According to r²SCAN+rVV10, (0001)-oriented wurtzite AlN between shorted (111)-oriented platinum electrodes (8 cation planes thick, fcc Pt strained to fit the film, single domain, with 1/3 F added for each outermost cation at its top interface, polarized toward the top interface) (remark: not checked against measurements; an electrode reconstructed; an electrode reconstructed in the reference capacitor; includes any change in the interface's reconstruction) has an energy change from the stoichiometric interface (relative to F2 at 0 K, uncorrected) of -1.97 eV per F added.